First-principles data

Al5 W2 (P4/mbm), neutral W vacancy, 42-atom cell
functional: mBEEF
average DOS within approximately ±0.4 eV of the Fermi level: 0.411 states/eV per atom

rock salt TiC, Cl-for-C substitution, 1 in 27
functional: MS0
average DOS within approximately ±0.4 eV of the Fermi level: 0.173 states/eV per atom

Al1 Ga3 N2 Sb2 (P1)
functional: r²SCAN+D3(BJ)-ATM
average DOS within approximately ±0.4 eV of the Fermi level: 0.157 states/eV per atom

Co6BSi2 (P-62m)
functional: DFT (r2SCAN)
average DOS within approximately ±0.4 eV of the Fermi level: 0.735 states/eV per atom
spin polarization near the Fermi level: -62.95 %
largest atomic spin magnetic moment: 1.305 μ_B

As1 Mg1 Pd2 (Pnma)
functional: HSE12
average DOS within approximately ±0.4 eV of the Fermi level: 0.222 states/eV per atom

Ce3 In2 (Immm)
functional: DFT (PBEsol)
average DOS within approximately ±0.4 eV of the Fermi level: 4.136 states/eV per atom
spin polarization near the Fermi level: 47.74 %
largest atomic spin magnetic moment: 0.830 μ_B

B1 Rh6 Sc2 (Fm-3m), neutral Sc antisite on the Rh site, 36-atom cell
functional: DFT (PBEsol)
average DOS within approximately ±0.4 eV of the Fermi level: 0.684 states/eV per atom

Cr5 Ir4 (I4/mmm)
functional: hybrid DFT (HSE06)
average DOS within approximately ±0.4 eV of the Fermi level: 0.798 states/eV per atom